First-principles data

DFT (r2SCAN) predicts that In₆Se₇ [No. 166] has an E_form of -0.60 eV per atom.
HSEsol gives Li₂Zr₃Pt₂AuIn₃ [No. 119] an E_form of -0.84 eV per atom.